Simulation summary

1. GeSSe [Pmm2], 2D form, 1 layer: HISS calculated band gap 1.94 eV
2. ZrSn2S2Se4 [P3m1], tin-site bismuth (Bi_{Sn}) (next to 3 S and 3 Se), 1 in 8: rev-vdW-DF2 (remark: doubtful: the moment doesn't fit the electron count, so bands are partly filled on this k-mesh) net spin moment of the cell 0.544 μB, largest spin moment on one atom 0.046 μB
3. LaPdGaAl2, (100) thin film, about 9 Å thick ({100} on the underlying tetragonal axes), with Tl for the outermost Al: PBEsol density of states within about 0.2 eV of the Fermi level 0.648 states/eV per atom
4. BaPdAg2Ga4 [R-3m]: MACE-MPA-0 (machine-learned potential) volume 21.2 Å³ per atom
5. Cr3Fe [R-3m]: r2SCAN net magnetic moment 0.59 μB per atom
6. ZrPtSSe3 [Cm]: sX-LDA calculated smallest direct gap 0.940 eV
7. (010)-oriented HCdOF surface [Pmn2_1], 11.0 Å film: r2SCAN+rVV10 surface energy 0.58 J/m²
8. (101)-oriented Ta6Mo surface [I4/mmm], 9.6 Å film: WC work function 3.19 eV
9. Sr2PdAg [Fm-3m], (110) surface, 7.9 Å film: rev-vdW-DF2 (remark: doubtful: it includes the strain energy of another functional's geometry) surface energy 0.67 J/m²
10. CaPdCuGa2 [I-4m2]: PBEsol bulk modulus 77 GPa
11. Ti2TaMoC3 [P-1]: PET-MAD-S 1.6 (machine-learned potential) transverse speed of sound in a polycrystal 3.680 km/s, elastic Debye temperature 534.9 K
12. Al3SbAs2 [Cmcm]: MACE-MPA-0 (machine-learned potential) transverse speed of sound in a polycrystal 2.438 km/s, elastic Debye temperature 299.4 K
13. Y2Sc3InN6 [Pmmm], Ge substituting for In, 1 in 4: vdW-DF3-opt1 calculated widest gap near the Fermi level 0.547 eV, calculated gap between filled and empty levels 0.000 eV
14. Nb2Se3 [P3m1], 2D form, 1 layer: optB88-vdW (remark: doubtful: it includes the strain energy of another functional's geometry) formation energy -0.74 eV per atom
15. (001)-oriented YAgS2 surface [P-42_1m], 8.2 Å film: r2SCAN surface energy 0.60 J/m²
16. D022 VPt3 [I4/mmm], platinum-site arsenic (As_{Pt}) (site 2 of 2), 1 in 24: r2SCAN (remark: doubtful) net spin moment of the cell 10.68 μB
17. (11-20)-oriented CsSnSb surface [P6_3mc], 9.0 Å film: HSE12s calculated band gap 0.86 eV
18. MgGaAlO4 [C2/m], gallium-site tin (Sn_{Ga}), 1 in 6: LDA (remark: doubtful: it includes the strain energy of another functional's geometry) substitution energy 3.52 eV
19. Al5InGa2Te4Se4 [Pm]: HSE06+D3 density 4.377 g/cm³, mean distance to the nearest neighbour 2.553 Å, lattice constant a 6.817 Å, lattice constant b 3.941 Å, lattice constant c 17.31 Å, β of the conventional cell 97.46 °
20. (10-10)-oriented MgZn2-type UNi2 surface, 8.4 Å film: PBEsol mean distance to the nearest neighbour 2.503 Å, distance between the film's outermost nuclei 6.987 Å, shortest distance between two atoms 2.365 Å
21. CaPd4Ge2 [P42/mnm], (001) surface, 5.8 Å film: r2SCAN work function 4.08 eV
22. Al3PAs2 [Pm], neutral phosphorus antisite on the aluminum site (P_{Al}) (site 3 of 6), 48-atom cell, from the pure elements: LDA (remark: doubtful: it includes the strain energy of another functional's geometry) formation energy 2.77 eV
23. In2Se, (001) thin film, about 9 Å thick: HSE06 density of states within about 0.2 eV of the Fermi level 0.346 states/eV per atom
24. La3MoO6 [R-3], neutral lanthanum-site vacancy (V_{La}), 40-atom cell: PBEsol (remark: not the ground state) net spin moment of the cell 9 μB, largest spin moment on one atom 1.452 μB
25. Bi3Sb3Te8 [C2/m]: r2SCAN (remark: doubtful: the k-mesh, or the interpolation on it, may be too coarse) lattice constant a 15.20 Å, lattice constant b 8.851 Å, lattice constant c 8.921 Å
26. (100)-oriented InSb2Se surface [P-1], 8.0 Å film: PBEsol electron affinity 4.49 eV
27. (110)-oriented TiTaMnIr surface [F-43m], 8.7 Å film: PBEsol (remark: doubtful) spin polarisation near the Fermi level -9.26 %, largest spin moment on one atom 0.234 μB
28. (110)-oriented NiCuTe surface [F-43m], 4.1 Å film: PBEsol mean distance to the nearest neighbour 2.361 Å, distance between the film's outermost nuclei 2.404 Å, shortest distance between two atoms 2.288 Å
29. (010)-oriented NiIn2 surface [Fddd], 9.4 Å film: HSE06 density of states within about 0.2 eV of the Fermi level 0.346 states/eV per atom
30. (11-20)-oriented BaAgZn2 surface [R3m], 4.5 Å film: r2SCAN calculated band gap 0.00 eV
31. Nb3Si5C8 [P3m1]: PBEsol formation energy 0.06 eV per atom
32. In5Ga3Te2Se6 [P1], Cl substituting for Se (site 3 of 6), 1 in 12: vdW-DF-cx (remark: doubtful: it includes the strain energy of another functional's geometry) substitution energy 0.46 eV